Computed values

formula & theory & remark & valence offset (film less substrate) [eV] & conduction offset (film less substrate) [eV] \\
\hline
cubic AgBr(111)/cubic InP(111)B heterostructure, coincidence cell 3 & r2SCAN+rVV10 with HSE06 band edges & - & -0.868 & -0.305 \\
Pnma SrHfO3(001) on Fm-3m K2Te(110) & r2SCAN+rVV10 with HSE06 band edges & - & -2.17 & 0.796 \\
hexagonal CdSe(11$\bar{2}$0)/antiperovskite K$_3$AuO(110) heterostructure, coincidence cell 2 & r2SCAN+rVV10 with HSE06 band edges & - & -1.09 & -1.04 \\
cubic CdS(110)/zinc-blende ZnTe(110) heterostructure & r2SCAN+rVV10 with HSE06 band edges & - & -1.27 & -1.20 \\
Pnma MoO3(100) on P21/m Bi2In4S9(001) & r2SCAN+rVV10 with HSE06 band edges & - & -2.67 & -1.77 \\
orthorhombic SrZrO$_3$(001)/half-Heusler LiAlGe(110) heterostructure & r2SCAN+rVV10 with HSE06 band edges & - & -4.81 & 0.170 \\
trigonal BaMg$_2$Bi$_2$(0001)/triclinic In$_4$Sn$_3$O$_{12}$(001) heterostructure & r2SCAN+rVV10 with HSE06 band edges & - & 2.93 & 0.724 \\
Pnma SrZrO3(010) on Amm2 BaTiO3(100) & r2SCAN+rVV10 with HSE06 band edges & - & -0.409 & 1.38 \\
lanthanum chromite (100) [Pnma]/AlGaAs$_{2}$ (112) [P$\bar{4}$m2] [zincblende (110)] & r2SCAN+rVV10 with HSE06 band edges & - & -2.53 & 0.124 \\
β-YSF(0001)/emplectite BiCuS$_2$(100) heterostructure & r2SCAN+rVV10 with HSE06 band edges & - & -1.01 & 1.32 \\
cubic Li$_3$Sb(110)/TiO$_2$(110) (P4$_2$/mnm) heterostructure & r2SCAN+rVV10 with HSE06 band edges & - & 3.20 & 0.849 \\
rhombohedral RbPrSe$_2$(0001)/trigonal CaI$_2$(0001) heterostructure & r2SCAN+rVV10 with HSE06 band edges & 4f levels left out & 3.77 & 2.01 \\
orthorhombic P(010)/tetragonal SnO$_2$(110) heterostructure, coincidence cell 2 & r2SCAN+rVV10 with HSE06 band edges & - & 3.32 & 0.857 \\
rock-salt LiF(100)/tetragonal ZrO$_2$(001) heterostructure, coincidence cell 2 & r2SCAN+rVV10 with HSE06 band edges & - & -1.48 & 4.68 \\
orthorhombic K$_2$S$_3$(010)/triclinic HfZrO$_4$(001) [baddeleyite (001)] heterostructure & r2SCAN+rVV10 with HSE06 band edges & - & 2.24 & -0.757 \\
cubic Cu$_3$TaS$_4$(100)/orthorhombic Ag$_2$O$_3$(010) heterostructure & r2SCAN+rVV10 with HSE06 band edges & - & 0.522 & 1.67 \\
cubic CaTe(100)/chalcopyrite ZnSnSb$_2$(100) heterostructure & r2SCAN+rVV10 with HSE06 band edges & - & -0.264 & 1.40 \\
rhombohedral KLaTe$_2$(0001)/monoclinic Te$_2$O$_5$(001) heterostructure & r2SCAN+rVV10 with HSE06 band edges & - & 3.24 & 1.86 \\
tetragonal K$_2$MgH$_4$(001)/cubic Ge(100) heterostructure, coincidence cell 2 & r2SCAN+rVV10 with HSE06 band edges & - & -0.754 & 3.18 \\
cubic PbS(100)/tetragonal MgSiAs$_2$(110) heterostructure, coincidence cell 3 & r2SCAN+rVV10 with HSE06 band edges & - & 0.546 & -0.768 \\
P63/m Sr3GaN3(10-11) on P42/mnm SnO2(110) & r2SCAN+rVV10 with HSE06 band edges & - & 2.48 & 1.05 \\
perovskite PrScO$_3$(100)/cubic SrTiO$_3$(110) heterostructure & r2SCAN+rVV10 with HSE06 band edges & 4f levels left out & -0.292 & 2.44 \\
cubic ScNiSb(110)/cubic BaZrO$_3$(110) heterostructure & r2SCAN+rVV10 with HSE06 band edges & - & 3.80 & -0.519 \\
chalcopyrite MgGeAs$_2$(001)/trigonal BaZnO$_2$(01$\bar{1}$2) heterostructure & r2SCAN+rVV10 with HSE06 band edges & - & 0.923 & -1.54 \\
sulvanite-type Cu$_3$VSe$_4$(110)/rhombohedral MoS$_2$(0001) heterostructure & r2SCAN+rVV10 with HSE06 band edges & - & 0.744 & 1.03 \\
P63/mmc Na3As(0001) on Fm-3m Xe(111) & r2SCAN+rVV10 with HSE06 band edges & - & 5.26 & -0.991 \\
trigonal CaCd$_2$Sb$_2$(0001)/cubic InP(110) heterostructure & r2SCAN+rVV10 with HSE06 band edges & - & 0.966 & 0.163 \\
Fm-3m CaS(100) on Fddd RuAl2(001), fit 2 & r2SCAN+rVV10 with HSE06 band edges & - & -2.79 & 0.0149 \\
Pbcn MgNb2O6(100) on I4/mmm XeF2(101) & r2SCAN+rVV10 with HSE06 band edges & - & 2.10 & 3.40 \\
F-43m CuI(110) on Pm-3m BaSnO3(110), fit 4 & r2SCAN+rVV10 with HSE06 band edges & - & 2.33 & 2.30 \\
rhombohedral LiRhO$_2$(0001)/orthorhombic Ta$_3$N$_5$(001) heterostructure & r2SCAN+rVV10 with HSE06 band edges & - & -0.628 & 0.519 \\
ε-GaSe(0001)/orthorhombic GeS(100) heterostructure & r2SCAN+rVV10 with HSE06 band edges & - & -0.343 & -0.251 \\